{"compound": "tetragonal Ta₄N₃ (tantalum nitride)", "space_group": "I4/mmm, no. 139", "system": "diffusion of interstitial vanadium, rock-salt (B1) derivative with ordered vacancies", "method": "RPBE on r²SCAN geometries", "remark": "not checked against measurements", "Em (3D) [eV]": 2.43, "highest saddle-point energy along the V diffusion path relative to bulk V [eV]": 8.42}
{"compound": "hydroxylated wurtzite ZnO(0001), with 5.6 bridging OH per nm²", "system": "C atom (in C3H7O; bonded to H, O and 2 C) of reacted iPrOH (split into C3H7O (on Zn) and H (on O)), coverage 0.92 per nm²", "method": "r²SCAN+rVV10", "remark": "the slab has an unscreened polarization field; other products may be lower", "C–H bond length [Å]": 1.10, "C–O bond length [Å]": 1.41, "smallest bonded C–C distance [Å]": 1.52, "length of the longest carbon–carbon bond [Å]": 1.53, "vertical position with respect to the top non-H surface atom prior to adsorption [Å]": 1.7}
{"compound": "bare Ru(0001)", "system": "band of the antisymmetric N-C stretch of CH3 bonded to N (mixed with the rock of CH3 bonded to N; the 3rd highest in wavenumber of 3 such; 2 modes per cell) at the reacting site after the step Ti(NMe2)4 → Ti(NMe2)3* + NMe2*, 1.0 nm² cell", "method": "r²SCAN+rVV10", "remark": "such values missed their lab check in r2SCAN+rVV10; the product may have lower forms", "min. harmonic freq. in the band [1/cm]": 1032, "highest harmonic frequency in the band [1/cm]": 1042}
{"compound": "Si vacancy near the interface in a Hf₀.₅Zr₀.₅O₂/SiO₂/Si(001) stack", "system": "SiO₂/Si(001) interface 1 at the upper face of the Si, 7.2 Å deep in Si, site with Si coordination number 4", "method": "r2SCAN meta-GGA", "remark": "one site in one model; a nearby site is lower; a lower state of another sort isn't counted; the defect moves or rebonds away from this site; the same calculation in HSE06 missed its lab check", "disproportionation energy U_eff for 2 D^q → D^(q+1) + D^(q−1), q = 0 [eV]": 0.26, "disproportionation energy U_eff for 2 D^q → D^(q+1) + D^(q−1), q = -1 [eV]": 0.22}
{"compound": "H-covered InN(0001)", "system": "reaction SiH2Cl2(g) + H* → SiH2Cl* + HCl(g) (exchange with a surface group; the molecule's Cl atom bonds to the surface group's H atom, and the rest of the molecule stays on the surface) at a surface In atom, H on three top atoms in four, 1.30 nm² cell", "method": "RPBE//r²SCAN+rVV10", "remark": "not checked against measurements", "reactant adsorption energy (negative if bound) [eV]": 0.05}
{"compound": "*HCOOH → *COOH + *H over Pt(111)", "method": "harmonic transition-state theory on r²SCAN+rVV10//rev-vdW-DF2", "remark": "the same calculation in rev-vdW-DF2 missed its lab check on barriers", "log10(kf/s⁻¹) at 200 °C": 6.9, "log10(kf/s⁻¹) at 300 °C": 8.0, "log10(kf/s⁻¹) at 400 °C": 8.7, "log10(k_rev/s⁻¹) at 300 °C, per site at unit coverages": 1.7, "log10 of the reactive sticking coefficient at 300 °C": -1.5}
{"compound": "In-Ga-Zn oxide (amorphous, 2:3:1 metal atomic ratio)", "system": "O atom (neighbours Ga at 1.88 Å (which has 4 O), In at 2.05 Å (5 O), In at 2.36 Å (7 O), In at 2.44 Å (6 O); 2.31 Å from the defect) at an O vacancy (charge +2; the missing O was bonded to 3 In and 1 Ga; nearest metals In at 2.4 Å, In at 2.4 Å, In at 2.5 Å, Ga at 2.6 Å and Ga at 2.6 Å)", "method": "r²SCAN ΔSCF", "remark": "not checked against measurements; a learned potential made the glass; includes a lasting rearrangement of the glass; without the cell's charged background, about 0.2 eV higher per unit of positive charge", "O 1s XPS binding energy shift vs. the mean over O atoms in the defect-free film [eV]": 0.24}
{"compound": "gaseous MoCpMe2", "system": "name: (cyclopentadienyl)dimethylmolybdenum", "method": "G0W0@ωB97X-D3(BJ)//ωB97X-D3(BJ)", "remark": "not checked against measurements; a ground state's spin is unsure", "binding energy of occupied level 1, counted from the highest, with levels of like energy grouped [eV]": 7.0, "binding energy of occupied level 2, counted from the highest, with levels of like energy grouped [eV]": 8.0, "binding energy of occupied level 3, counted from the highest, with levels of like energy grouped [eV]": 8.2, "binding energy of occupied level 4, counted from the highest, with levels of like energy grouped [eV]": 8.5, "binding energy of occupied level 5, counted from the highest, with levels of like energy grouped [eV]": 8.7, "binding energy of occupied level 6, counted from the highest, with levels of like energy grouped [eV]": 9.0}